Computed values

reaction Cu(hfac)2(g) + 7/3 Al(C2H5)3(g) → CuAl2(s) + 1/3 Al(C2H5)2(hfac)(g) + CF2CCHCCF(g) + 19/3 C2H4(g) + 10/3 CO(g) + 7 HF(g), hfac: hexafluoroacetylacetonate
functional: RPBE//rev-vdW-DF2
remark: this method missed its lab check, putting depositions too far uphill
electronic reaction energy: 6.30 eV
reaction free energy with each gas at 1 bar (200 °C): -5.22 eV
reaction free energy with each gas at 1 bar (300 °C): -7.42 eV
reaction free energy with each gas at 1 bar (400 °C): -9.60 eV

reaction WCl5(g) + 5/2 H2(g) → W(s) + 5 HCl(g)
functional: r2SCAN+rVV10//rev-vdW-DF2
remark: this method missed its lab check, putting depositions too far uphill
electronic reaction energy: 0.76 eV
reaction free energy with each gas at 1 bar (200 °C): -0.25 eV
reaction free energy with each gas at 1 bar (300 °C): -0.45 eV
reaction free energy with each gas at 1 bar (400 °C): -0.66 eV

reaction Co(EtCp)2(g) + 5/3 (CH3)2NNH2(g) → Co(s) + 7 C2H4(g) + 10/3 HCN(g)
functional: rev-vdW-DF2
remark: this method missed its lab check, putting depositions too far uphill
electronic reaction energy: 7.00 eV
reaction free energy with each gas at 1 bar (200 °C): 0.18 eV
reaction free energy with each gas at 1 bar (300 °C): -1.08 eV
reaction free energy with each gas at 1 bar (400 °C): -2.33 eV

reaction Ir(hfac)(CO)2(g) + 3 O3(g) + 9/2 H2(g) → Ir(s) + CF3CHO(g) + CO2(g) + 3 CO(g) + 3 O2(g) + CH4(g) + H2O(g) + 3 HF(g), hfac: hexafluoroacetylacetonate
functional: r2SCAN+rVV10//rev-vdW-DF2
remark: this method missed its lab check, putting depositions too far uphill
electronic reaction energy: -11.68 eV
reaction free energy with each gas at 1 bar (200 °C): -15.04 eV
reaction free energy with each gas at 1 bar (300 °C): -15.84 eV
reaction free energy with each gas at 1 bar (400 °C): -16.60 eV

overall reaction RuO4(g) + (4/3) SiH4(g) → Ru(s) + (4/3) SiO(g) + (8/3) H2O(g)
functional: rev-vdW-DF2
remark: this method missed its lab check, putting depositions too far uphill
electronic reaction energy: -4.66 eV
reaction free energy with each gas at 1 bar (200 °C): -5.57 eV
reaction free energy with each gas at 1 bar (300 °C): -5.84 eV
reaction free energy with each gas at 1 bar (400 °C): -6.10 eV

the reaction Ti(N(CH3)2)3Cp(g) + SiH3N(CH3)2(g) → TiSi(s) + HN(CH3)2(g) + 3 CH3NCH2(g) + 5/2 C2H4(g)
functional: r2SCAN+rVV10//rev-vdW-DF2
remark: this method missed its lab check, putting depositions too far uphill
electronic reaction energy: 4.77 eV
reaction free energy with each gas at 1 bar (200 °C): 1.20 eV
reaction free energy with each gas at 1 bar (300 °C): 0.50 eV
reaction free energy with each gas at 1 bar (400 °C): -0.20 eV

reaction Rh(EtCp)(chd)(g) + 7/2 N2H4(g) → Rh(s) + C6H6(g) + 7 HCN(g) + 9 H2(g), chd: 1,3-cyclohexadiene
functional: RPBE//rev-vdW-DF2
remark: this method missed its lab check, putting depositions too far uphill
electronic reaction energy: 6.90 eV
reaction free energy with each gas at 1 bar (200 °C): -3.91 eV
reaction free energy with each gas at 1 bar (300 °C): -5.65 eV
reaction free energy with each gas at 1 bar (400 °C): -7.42 eV

reaction HfBr4(g) + 3 SiH3N(CH3)2(g) → HfSi(s) + 3 HN(CH3)2(g) + 2 SiBr2(g) + 3 H2(g)
functional: rev-vdW-DF2
remark: this method missed its lab check, putting depositions too far uphill
electronic reaction energy: 4.06 eV
reaction free energy with each gas at 1 bar (200 °C): 1.67 eV
reaction free energy with each gas at 1 bar (300 °C): 1.18 eV
reaction free energy with each gas at 1 bar (400 °C): 0.69 eV

reaction 86/5 CuAl(s) + [Cu(Me-amd)]2(g) → 32/15 Cu9Al4(s) + 7/6 Al4C3(s) + 4 AlN(s) + 9/2 CH4(g), Me-amd: N,N'-dimethylacetamidinate
functional: r2SCAN+rVV10//rev-vdW-DF2
remark: this method missed its lab check, putting depositions too far uphill
electronic reaction energy: -17.52 eV
reaction free energy with each gas at 1 bar (200 °C): -19.59 eV
reaction free energy with each gas at 1 bar (300 °C): -19.90 eV
reaction free energy with each gas at 1 bar (400 °C): -20.24 eV

reaction 3/2 ScCp2Cl(g) + SiH4(g) → ScSi(s) + 1/2 ScCl3(g) + 3 CpH(g) + 1/2 H2(g)
functional: r2SCAN+rVV10//rev-vdW-DF2
remark: this method missed its lab check, putting depositions too far uphill
electronic reaction energy: 2.79 eV
reaction free energy with each gas at 1 bar (200 °C): 1.75 eV
reaction free energy with each gas at 1 bar (300 °C): 1.51 eV
reaction free energy with each gas at 1 bar (400 °C): 1.29 eV

reaction 1/3 Ru3(CO)12(g) + 3/2 AlH(CH3)2(g) → RuAl(s) + 1/2 Al(CH3)3(g) + 4 CO(g) + 3/2 CH4(g)
functional: RPBE//rev-vdW-DF2
remark: this method missed its lab check, putting depositions too far uphill
electronic reaction energy: -0.19 eV
reaction free energy with each gas at 1 bar (200 °C): -2.81 eV
reaction free energy with each gas at 1 bar (300 °C): -3.33 eV
reaction free energy with each gas at 1 bar (400 °C): -3.85 eV

reaction Ni(EtCp)2(g) + 37 O3(g) → Ni(s) + 14 CO2(g) + 37 O2(g) + 9 H2O(g)
functional: RPBE//rev-vdW-DF2
remark: this method missed its lab check, putting depositions too far uphill
electronic reaction energy: -130.85 eV
reaction free energy with each gas at 1 bar (200 °C): -145.28 eV
reaction free energy with each gas at 1 bar (300 °C): -148.43 eV
reaction free energy with each gas at 1 bar (400 °C): -151.49 eV

the reaction Ni(s) + N2O(g) → NiO(s) + N2(g)
functional: RPBE//rev-vdW-DF2
remark: not checked against measurements
electronic reaction energy: -1.43 eV
reaction free energy with each gas at 1 bar (200 °C): -1.43 eV
reaction free energy with each gas at 1 bar (300 °C): -1.42 eV
reaction free energy with each gas at 1 bar (400 °C): -1.42 eV

the reaction Ru(hfac)2(CO)2(g) → Ru(s) + 13/2 C(s) + 5/2 CF4(g) + 3 CO2(g) + 2 HF(g), hfac: hexafluoroacetylacetonate
functional: rev-vdW-DF2
remark: this method missed its lab check, putting depositions too far uphill
electronic reaction energy: -4.46 eV
reaction free energy with each gas at 1 bar (200 °C): -9.10 eV
reaction free energy with each gas at 1 bar (300 °C): -9.99 eV
reaction free energy with each gas at 1 bar (400 °C): -10.87 eV

reaction Pt(CH3)2(cod)(g) + 29 H2O2(g) → Pt(s) + 10 CO2(g) + 38 H2O(g), cod: 1,5-cyclooctadiene
functional: optB88-vdW//rev-vdW-DF2
remark: this method missed its lab check, putting depositions too far uphill
electronic reaction energy: -89.61 eV
reaction free energy with each gas at 1 bar (200 °C): -102.01 eV
reaction free energy with each gas at 1 bar (300 °C): -104.46 eV
reaction free energy with each gas at 1 bar (400 °C): -106.85 eV

overall reaction 5 MoOCl4(g) + 8 SiH4(g) → Mo5Si3(s) + 5 SiCl4(g) + 11 H2(g) + 5 H2O(g)
functional: rev-vdW-DF2
remark: this method missed its lab check, putting depositions too far uphill
electronic reaction energy: -15.45 eV
reaction free energy with each gas at 1 bar (200 °C): -18.85 eV
reaction free energy with each gas at 1 bar (300 °C): -19.64 eV
reaction free energy with each gas at 1 bar (400 °C): -20.45 eV

reaction Co(acac)3(g) + 1/3 Si3H8(g) → CoSi(s) + 9/2 C2H4(g) + 6 CO(g) + 17/6 H2(g), acac: acetylacetonate
functional: optB88-vdW//rev-vdW-DF2
remark: this method missed its lab check, putting depositions too far uphill
electronic reaction energy: 9.68 eV
reaction free energy with each gas at 1 bar (200 °C): -0.18 eV
reaction free energy with each gas at 1 bar (300 °C): -1.99 eV
reaction free energy with each gas at 1 bar (400 °C): -3.78 eV

reaction 5 Ti(CH3CH(CH3)O)4(g) + 3 SiCl4(g) → Ti5Si3(s) + 20 CH3C(CH3)O(g) + 4 H2(g) + 12 HCl(g)
functional: optB88-vdW//rev-vdW-DF2
remark: this method missed its lab check, putting depositions too far uphill
electronic reaction energy: 40.72 eV
reaction free energy with each gas at 1 bar (200 °C): 16.06 eV
reaction free energy with each gas at 1 bar (300 °C): 11.64 eV
reaction free energy with each gas at 1 bar (400 °C): 7.24 eV

reaction 22 TiSi(s) + Ti(CH3)2Cp2(g) → 11 TiSi2(s) + 12 TiC(s) + 8 H2(g)
functional: RPBE//rev-vdW-DF2
remark: this method missed its lab check, putting depositions too far uphill
electronic reaction energy: -1.63 eV
reaction free energy with each gas at 1 bar (200 °C): -7.35 eV
reaction free energy with each gas at 1 bar (300 °C): -8.15 eV
reaction free energy with each gas at 1 bar (400 °C): -8.95 eV

reaction 3 HfSi(s) + Si3H8(g) → 3 HfSi2(s) + 4 H2(g)
functional: RPBE//rev-vdW-DF2
remark: not checked against measurements
electronic reaction energy: -0.26 eV
reaction free energy with each gas at 1 bar (200 °C): -1.74 eV
reaction free energy with each gas at 1 bar (300 °C): -2.00 eV
reaction free energy with each gas at 1 bar (400 °C): -2.28 eV

the reaction Cu(hfac)(cod)(g) + 1/2 chd(g) → Cu(s) + Hhfac(g) + cod(g) + 1/2 C6H6(g), Hhfac: hexafluoroacetylacetone (enol), chd: 1,3-cyclohexadiene, cod: 1,5-cyclooctadiene, hfac: hexafluoroacetylacetonate
functional: r2SCAN+rVV10//rev-vdW-DF2
remark: this method missed its lab check, putting depositions too far uphill
electronic reaction energy: -0.02 eV
reaction free energy with each gas at 1 bar (200 °C): -0.86 eV
reaction free energy with each gas at 1 bar (300 °C): -1.03 eV
reaction free energy with each gas at 1 bar (400 °C): -1.19 eV

the reaction ZrI4(g) + 4 SiH4(g) → ZrSi2(s) + 2 SiI2(g) + 8 H2(g)
functional: rev-vdW-DF2
remark: this method missed its lab check, putting depositions too far uphill
electronic reaction energy: 2.46 eV
reaction free energy with each gas at 1 bar (200 °C): -0.59 eV
reaction free energy with each gas at 1 bar (300 °C): -1.16 eV
reaction free energy with each gas at 1 bar (400 °C): -1.75 eV